Calculated properties

[optB88-vdW] Al1 C1 Ta1 Zr1 [P-6m2] (remark: doubtful: it includes the strain energy of another functional's geometry): energy difference ΔE with respect to the P-3m1 ordered configuration = -35.13 meV atom⁻¹